First-principles data

| Crystal | Space group | Case | Functional | Remark | Result |
|---|---|---|---|---|---|
| Pd2Al3 | P-3m1 | 0.2 at.% excess Al | PBEsol + dilute-defect thermodynamics | the same calculation in r2SCAN missed its lab check on diffusion in compounds | E$_{a}$,eff for V_Al-mediated diffusion along [001] at 300 °C (formation + migration) 3.34 eV; effective activation energy of Al interstitial diffusion along the c axis at 300 °C (formation + migration) 0.67 eV |
| LaPdTl | P-62m | structure optimized with r2SCAN | r²SCAN+SOC + Boltzmann transport with a constant relaxation time | the same calculation in r2SCAN missed its lab check on Hall coefficients for a constant mean free path; so anisotropic that a polycrystal's value can lie far from the mean | weak-field ordinary Hall coefficient at 295 K with the magnetic field along the a axis 2.70 ×10⁻¹⁰ m³/C; ordinary weak-field Hall coefficient at 295 K with the field along the c axis (negative for electron-like carriers) 17.6 ×10⁻¹⁰ m³/C; ordinary R$_{H}$ at 295 K (low-field limit, directional average, negative if electron-like) 7.66 ×10⁻¹⁰ m³/C |
| Si | - | complex of Pt on a lattice site and the C interstitial ($\mathrm{Pt_{Si}}$–$\mathrm{C_{i}}$), spin-1/2 center with charge +1, near-Cs symmetry | DD-PBE0 on HSE06 geometries | - | summed spin population Σρ(C) 0.50 electrons; summed spin population Σρ(Pt) 0.01 electrons; summed spin population Σρ(Si) 0.49 electrons |
| hydroxylated monoclinic ZrO$_{2}$(-111) surface (4.5 bridging OH/nm²) | - | intact adsorbed SiMe3(NMe2), adsorbate coverage of 0.75 per nm² | r²SCAN on r²SCAN+rVV10 geometries | a bond of the surface opens | vacuum-level shift upon adsorption (vs. the adsorbate-free surface) -0.35 eV |
| In$_{2}$O$_{3}$ in the amorphous phase | - | In atom (with a share of the trapped electrons; neighbours O at 2.08, 2.12, 2.31 and 2.39 Å; nearest metal In at 2.80 Å; 1.97 Å from the defect) at an O vacancy (charge 0; the missing O was bonded to 4 In; nearest metals In at 1.8 Å, In at 2.0 Å, In at 2.6 Å, In at 3.0 Å and In at 3.7 Å) | LAK ΔSCF on r²SCAN geometries | not checked against measurements; a learned potential made the glass; it may ionize in a larger cell | In 3d binding energy relative to the average for indium in the defect-free film -0.18 eV |
| IrAl | Pm-3m | jump of one matrix iridium atom into an adjacent vacant iridium site, jump distance 2.99 Å, fractional displacement (1, 0, 0) | LAK + a wind-force scattering model | the same calculation in r2SCAN missed its lab check; the calculated sign isn't robust; its sign is often wrong in transition metals | electron-wind parameter K = ρZ_wind for I ∥ jump vector, counted negative when the wind drives the atom along the electron flow 59 μΩ·cm |
| one Co atom on free-standing monolayer h-BN with a six-atom hole (one ring) whose 6 rim atoms each carry one H | - | - | HSE06+rVV10 on r²SCAN+rVV10 geometries | the same calculation in r2SCAN+rVV10 missed its lab check | binding strength at the deepest site, measured from the isolated atom (positive if bound) 0.40 eV; E$_{TS}$ (through-sheet penetration, free atom = 0) 0.43 eV; energy relative to an adatom on the pristine sheet at its deepest site -0.13 eV; transition-state energy of through-layer migration, adatom on the pristine layer as reference 0.69 eV |
| gas-phase dissociative ionization e⁻ + SiF3(OSiMe3) → SiF2(OSiMe3) + F⁺ + 2 e⁻ | - | - | ωB97M-V//ωB97X-D3(BJ) | not checked against measurements | minimum energy thermochemically required for the reaction at 0 K 24.52 eV |
| RuO$_{4}$ adsorbed on Ru(0001) already carrying 11.8 H adatoms per square nanometre | - | periodic surface cell of 1.02 square nanometres | rev-vdW-DF2 | this method missed its lab check on clean surfaces; it may split as it lands; an adsorbed state may be short-lived; a ligand has nearly left the adsorbed molecule | change in adsorption energy relative to the clean surface (positive = weaker binding) 1.29 eV |
| gaseous Ni(C2Me2)(CO)2 | - | name: (2-butyne)dicarbonylnickel | ωB97M-V//ωB97X-D3(BJ) | more diffuse functions might bind the anion more; the ion is at best metastable | C 2p weight in the excess-electron MO of the relaxed anion 60 %; O 2p weight in the excess-electron MO of the relaxed anion 19 %; Ni 3d weight in the excess-electron MO of the relaxed anion 7 %; excess-electron orbital weight outside the occupied free-atom shells (relaxed anion) 12 %; RMS radius of the excess-electron orbital in the relaxed anion 2.3 Å |
| gaseous GeH2(CO) | - | name: carbonyldihydridogermanium | r²SCAN-D4//ωB97X-D3(BJ) | not checked against measurements | IP_vert 9.12 eV; adiabatic ionization energy 8.58 eV; electron affinity (adiabatic) 0.75 eV; anion vertical electron detachment energy (VEDE) 1.40 eV |
| amorphous SiO2 with 4.1 OH per nm² | - | band of the antisymmetric Si-O stretch of OH bonded to Si (mixed with the bend of OH bonded to Si; motion of the slab's own bonds; one mode per cell) at the reacting site after the step O-H* + SiMe3Cl → O-SiMe3* + HCl, 1.5 nm² cell | r²SCAN+rVV10 | such values missed their lab check in r2SCAN+rVV10; one small patch, and a learned potential made the glass; the product may have lower forms | wave number (harmonic) 1041 cm^-1; harmonic frequency with H replaced by D 1002 cm^-1 |